Simulation summary

We ran r²SCAN on the $\mathrm{B_{i}}$ defect in m-hafnia (net spin moment: 1 μB for charge +2, 0 μB for charge +1, metastable defect configuration for charge +2) (remark: one charge is never the lowest (negative U); the host also self-traps holes; such energies were too low in their lab check) and found that its vertical emission energy if radiative (hole capture at charge +1) is 0.96 eV and its vertical photoionization energy (hole release from charge +2) is 3.66 eV. We ran HSE on the $\mathrm{Si_{i}}$ defect in 4H-silicon carbide (net magnetization 1 μB (q = +3), 0 μB (q = +2)) (remark: one charge is never the lowest (negative U); such energies were too low in their lab check) and found that its vertical emission energy if radiative (electron capture at charge +3) is 1.93 eV, its vertical photoionization energy (electron release from charge +2) is 2.64 eV, its vertical emission energy if radiative (hole capture at charge +2) is 0.50 eV and its vertical photoionization energy (hole release from charge +3) is 1.21 eV. We ran HISS on Se on Si's site in diamond cubic Si [Fd-3m] (net spin 1 μB at charge +1 and 0 μB at charge 0) (remark: such values missed their lab check) and found that its vertical emission energy if radiative (electron capture at charge +1) is 0.21 eV, its vertical photoionization energy (electron release from charge 0) is 0.25 eV, its vertical emission energy if radiative (hole capture at charge 0) is 1.17 eV and its vertical photoionization energy (hole release from charge +1) is 1.21 eV.